crystal	symmetry	system	method	remark	result
PtAl	P213	antisite disorder, long-range order parameter 0.75, where 1 is ordered and 0 random	GGA-PBEsol	-	d_min(Al–Al) 2.57 Å; minimum Al–Pt nearest-neighbor distance 2.38 Å; d_min(Pt–Pt) 2.66 Å
GaN	-	N self-interstitial, charge +1, spin 1, about Cs symmetry, nucleus: Ga with 4 N at 1.96 Å, 2.91 Å from the atom with the most spin	DD-PBE0 on HSE06 geometries	-	⁶⁹Ga nuclear quadrupole coupling eQV_zz/h 2.43 MHz; Voronoi spin population of the atom 0.002 electrons
Si4O5N2 (amorphous)	-	one N2 molecule, at one cell's lowest site, centred 2.75 Å from the nearest atom of the undisturbed glass, closest contact N to O 2.72 Å	r2SCAN on r2SCAN+rVV10 geometries	not checked against measurements; a learned potential made the glass	E_sol (vs. free gas, < 0 if bound) 0.19 eV
Zr-substituted perovskite CaTiO3 (2 Zr on Ti sites per 8 formula units)	-	one quasi-random cell, stress-free, space group P21, pseudocubic axes a ≤ b ≤ c	LDA	not checked against measurements; functionals give different space groups; includes local shifts around the defects	average polar displacement of Ti along a 0.000 Å; average b-axis polar displacement of titanium atoms 0.009 Å; mean polar off-centring of titanium along the c axis 0.000 Å; P_ion (formal charges) 0.5 μC/cm2
an extra Ca atom in hydrogenated amorphous silicon nitride (SiN:H) with 20% H	-	charge 0, mean over cells' lowest sites	PBEsol on r2SCAN geometries	not checked against measurements; the glass is a bond-switching model; the guest binds to a flaw of the glass in some cells	insertion energy relative to bulk Ca -2.14 eV; insertion energy relative to an isolated Ca atom -4.25 eV
Sn-doped InGaZnO4 (R3m, 11.1% of Ga sites substituted, 1.4×10²¹ cm⁻³)	-	crystal with Ga and Zn in separate layers, periodic array of neutral dopants, at the undoped r2SCAN lattice, no spin-orbit coupling	TASK on r2SCAN geometries	the same calculation in HSE06 missed its lab check	m_opt,∥c (undoped host, RBA, matched electron concentration) 0.557 m_0; m_opt,⊥c (undoped host, RBA, matched electron concentration) 0.444 m_0
coherent epitaxial Pd film on W(110)	-	-	RPBE	the same calculation in r2SCAN+rVV10 missed its lab check on wetting	binding energy per atom of the first monolayer relative to free atoms (positive = bound) 4.03 eV; energy per film atom to move the first monolayer from on top of the substrate to just below its top layer 1.34 eV
AlMe2Cl on Cl-terminated Ge(100)-(2×1) with one Cl per dimer atom	-	coverage 0.78 per nm², reacted: split into AlCH3Cl2 (with Cl from the surface, on Cl) and CH3 (on Ge), 1 Al-C bond opened	HSE06-D3//r2SCAN+rVV10	not checked against measurements; counts from the monomer, though the vapour can be largely dimers; other products may be lower	reactive adsorption energy relative to the gas-phase molecule (negative = exothermic) -1.73 eV
amorphous InGaZnO4	-	over 5 cells of 105 atoms	PBE0-D3(BJ) on r2SCAN+rVV10 geometries	a learned potential made the glass	calculated median electronic gap at k = 0 including band tails 3.34 eV
a free-standing (100) film of 7 cation layers cut from monoclinic (P21/c) Hf0.5Zr0.5O2	-	Hf and Zr in alternate planes, bare	one-shot HSE06 on r2SCAN+rVV10 orbitals and geometries	this method missed its lab check; the k-mesh can miss a band edge	ionisation energy I from bulk Ev at the face with higher E_vac 8.56 eV; bulk-referenced ionization potential on the side with the lower vacuum level 8.33 eV
a-HfO2 with an OH site density of 6.7 sites/nm²	-	reaction C4H9S* + H2O → BuSH + OH* at a full inhibitor layer of butanethiol (bound by BuSH + OH* → C4H9S* + H2O; 3.3 per nm²), 1.19 nm² cell, gas at 10 Pa	transition-state theory on ωB97M-V//r2SCAN+rVV10	r2SCAN+rVV10 missed its lab check on layers' densities and losses; an upper limit; from a constrained structure, not a true saddle; one patch of a glass that a learned potential made; with estimated vibrations	log10 of the net rate per site in s⁻¹ at 150 °C, ignoring competing reactions -1.2; log10 of the net rate per site in s⁻¹ at 250 °C, ignoring competing reactions -0.3; log10 of the net rate per site in s⁻¹ at 350 °C, ignoring competing reactions 0.3; log10 of the net rate per site in s⁻¹ at 450 °C, ignoring competing reactions 0.7
isolated system of one neutral zirconium atom and one neutral barium atom	-	lowest electronic state found, spin-unrestricted	scalar-relativistic CCSD(T)	less sure, as one determinant describes the pair poorly; unlike r2SCAN's	2M_S at R = 2.4 Å 0.00
SiBr2N(CH3)2 adsorbed on Si-terminated tetragonal WSi2(112)	-	-	RPBE//rev-vdW-DF2	the same calculation in rev-vdW-DF2 missed its lab check	formation energy, gas references CH4, NH3, SiH4, HBr and H2 0.16 eV
gas-phase dissociative ionization e⁻ + AlH(tBu) → Al(tBu) + H⁺ + 2 e⁻	-	-	B2GP-PLYP-D3(BJ)//ωB97X-D3(BJ)	not checked against measurements	thermochemical onset at 0 K 15.53 eV
oxygen vacancy near the Al2O3/GaN(0001) interface	-	4.7 Å into the amorphous Al2O3 from interface 2, the N face, (000-1), of GaN against Al2O3, at a site bonded to 3 Al	TASK	one site in one model; the same calculation in HSE06 missed its lab check	+1/0 trap level above the GaN valence band edge 2.62 eV
aqueous cleavage of the Si-F bond of SiF3-F by HO2⁻ (keeping its O-O bond)	-	3 further explicit waters, etchant at 1 mol/L, an alternative to the lowest path found, associative path	ωB97M-V/SMD//B3LYP-D4	this method missed its lab check; rough, as a constrained structure stands in for a saddle	ΔG‡(25 °C, largest rise from reactants or any earlier minimum) 68.4 kJ mol⁻¹